Calculated properties

NbP (P-6m2)
functional: revPBE
remark: doubtful: it includes the strain energy of another functional's geometry
E_form: -0.98 eV/atom

GeMgN2 (P3m1)
functional: PET-OMAD-S (machine-learned potential)
E_form: -0.49 eV/atom

cubic O3SrTi
functional: GGA-PBEsol
E_form: -3.24 eV/atom
measured: formation enthalpy -1680.7 kJ/mol (298 K)

FeNi2Pt (C2/m)
functional: MACE-MPA-0 (machine-learned potential)
E_form: -0.09 eV/atom

MoS3SeW (P3m1)
functional: PBE+D3(BJ)
E_form: -0.89 eV/atom

InAlO3 (Pm-3m)
functional: LDA
remark: doubtful: it includes the strain energy of another functional's geometry
E_form: -2.14 eV/atom

cubic Na3SbSe4
functional: GGA-PBEsol
E_form: -0.70 eV/atom

Cd4As2Se (P-6m2)
functional: GGA-PBEsol
E_form: -0.09 eV/atom

C8Si7Zr (P3m1)
functional: GGA-PBE
remark: doubtful: it includes the strain energy of another functional's geometry
E_form: -0.15 eV/atom

Co2Ir (C2/m)
functional: WC
remark: doubtful: it includes the strain energy of another functional's geometry
E_form: 0.06 eV/atom

LuSbO4 (P21212)
functional: WC
remark: doubtful: it includes the strain energy of another functional's geometry
E_form: -2.36 eV/atom

Rb2PbSnCl6 (P4/mmm)
functional: PET-OMat-S+D3(BJ) (machine-learned potential)
E_form: -1.69 eV/atom